Calculated properties

At the RPBE on r2SCAN geometries level, an indium dopant on a nickel site in Ni3Si (Pm-3m) (element-rich limits at μi = μi(pure element) or where a vacancy formation energy reaches zero, other compounds neglected) (remark: not checked against measurements) shows a dissolution energy of In from bulk In (Ni-rich) of 1.91 eV and a dissolution energy of In from bulk In (Si-rich) of 1.34 eV. At the DFT-r2SCAN level, the complex formed by a lanthanum vacancy and a hafnium dopant on a lanthanum site in hexagonal La2O3 (P-3m1) (charge 0, on the O site with 4 La at 2.37 to 2.45 Å, atom: O with 1 O at 1.49 Å, 1 Hf at 2.23 Å and 2 La at 2.50 to 2.58 Å, part of the defect) shows a ground-state Bader charge of O of -0.77 e.